r²SCAN predicts that trigonal ordered Ba$_{0.5}$Sr$_{0.5}$Al$_{1.5}$Ga$_{0.5}$O$_4$ (P3) has a mean electron effective mass of 0.41 m_e.

LDA gives tetragonal MgCs$_2$SiTe$_4$ (I$\bar{4}$2m) a mean electron effective mass of 0.40 m_e.

optB88-vdW gives orthorhombic Ba$_2$GeSe$_4$ (Ama2) a mean electron effective mass of 0.50 m_e.

LDA gives AgCuAl2Se4 (I-42m) a mean electron effective mass of 0.10 m_e.

PBEsol gives InAlPSb (P2221) (remark: doubtful: the gap is so narrow that the bands may be inverted) a mean electron effective mass of 0.07 m_e.

HLE17 gives tetragonal CaRbCsBr$_4$ (I4mm) (remark: doubtful) a mean electron effective mass of 1.04 m_e.

vdW-DF2 gives Mg3CdZn2Se6 (P1) a mean electron effective mass of 0.12 m_e.

PBEsol+U gives monoclinic BiSbV$_2$O$_8$ (P2) a mean electron effective mass of 1.30 m_e.

HISS predicts that tetragonal Ga$_3$AgAs$_2$Te$_2$ (P$\bar{4}$m2) has a mean electron effective mass of 0.09 m_e.

PBEsol gives monoclinic Ag$_3$Na$_2$F$_4$Br (Cm) a mean electron effective mass of 0.44 m_e.

MS-B86bl predicts that SbAsO4 (I41md) has a mean electron effective mass of 0.68 m_e.

LDA gives monoclinic GaInSSe$_2$ (Cc) a mean electron effective mass of 0.21 m_e.

TASK gives tetragonal Pt$_3$Ti$_3$Ge$_2$C (I$\bar{4}$m2) a mean electron effective mass of 0.34 m_e.

r²SCAN gives rhombohedral AuSr$_2$P (R3m) a mean electron effective mass of 0.40 m_e.

r²SCAN gives KCaClBr2 (Cmcm) a mean electron effective mass of 0.77 m_e.

r²SCAN predicts that orthorhombic Zr$_2$LaKO$_6$ (Imm2) has a mean electron effective mass of 1.02 m_e.

r2SCAN+rVV10 gives trigonal GaAsSiSe (P3m1) (remark: doubtful) a mean electron effective mass of 0.44 m_e.

r2SCAN+SOC predicts that InLuC3N6 (R3) has a mean electron effective mass of 0.71 m_e.

PBEsol gives Cd2Mg4S3Se3 (P3m1) a mean electron effective mass of 0.17 m_e.

r²SCAN gives GaAl2BAs4 (R3m) a mean electron effective mass of 0.12 m_e.

r²SCAN predicts that rhombohedral Ta$_2$AgLiO$_6$ (R3) has a mean electron effective mass of 1.04 m_e.

v2-sregTM predicts that rhombohedral InSc$_3$Cd$_2$O$_8$ (R$\bar{3}$m) has a mean electron effective mass of 0.32 m_e.

r²SCAN predicts that potassium nitrate-III (under biaxial strain of +1% in the (10$\bar{1}$0) plane, other dimensions fixed) (remark: doubtful) has a mean electron effective mass of 2.76 m_e.

PBEsol predicts that Au2SiS3 (Cc) has a mean electron effective mass of 0.39 m_e.